DFT results

When thallium-doped R3m InGaZnO4 with a dopant concentration of 3.1×10²¹ cm⁻³ (25% of the indium sites) (crystalline, separate Ga and Zn layers, periodic dopants (q = 0), undoped r2SCAN cell, w/o SOC) is calculated with LAK on r²SCAN geometries (remark: not checked against measurements), the mean energy of the Tl s level in the conduction band (above the valence band edge) is 3.94 eV, the bottom of the Tl s level in the conduction band (above the valence band edge) is 3.31 eV, the top of the Tl s level in the conduction band (above the valence band edge) is 4.58 eV, the filling of the Tl s level in the conduction band is 0.0 % and the share on Tl of the Tl s level in the conduction band is 36 %.